{"formula": "amorphous In-Zn mixed oxide with a molar In-to-Zn ratio of 1:5", "case": "O atom (bonded to 4 Zn; 3.00 Å from the defect) at an O vacancy holding one H (charge +1; as H on metal; the missing O was bonded to 1 In and 4 Zn; nearest metals Zn at 1.8 Å, Zn at 2.2 Å, In at 2.2 Å, Zn at 2.6 Å and Zn at 2.7 Å)", "xc": "LAK on r²SCAN geometries", "remark": "such values missed their lab check; a learned potential made the glass", "¹⁷O quadrupole coupling constant (C_Q) [MHz]": 3.08}